[r2SCAN+rVV10] Ni3Co3MoTa (space group #38) (remark: doubtful: it includes the strain energy of another functional's geometry): E_f = -0.1 eV atom⁻¹
[DFT (r2SCAN)] Sn2GePb (space group #122), +1.5% uniaxial strain along [001]: volume = 33 Å^3/atom
[EAM (force field)] AuPd5 (space group #65): softest optical mode frequency at q = 0 (negative if unstable) = 98.19 cm-1
[SG4] Ta6V2HfC6 (space group #71): density of states N(E) averaged over approximately EF ± 0.4 eV = 0.474 states/eV per atom
[hybrid DFT (HSE06)] SnCoMnHf (space group #216): volume = 15 Å^3/atom
[rev-vdW-DF2] COS (space group #160), +2% biaxial strain in the (10-10) plane, other dimensions held (remark: doubtful): hole eff. mass (directional harmonic avg.) = 3.759 mₑ
[PET-OMat-S (machine-learned potential)] Pt6Cd2Si (space group #12): softest optical mode frequency at q = 0 (negative if unstable) = 48.33 cm-1
[SevenNet-l3i5 (machine-learned potential)] SnNi6Sr2 (space group #12), +0.5% uniaxial strain along [100]: strain energy = 0.073 meV per atom, uniaxial normal stress (compression negative) = 0.269 GPa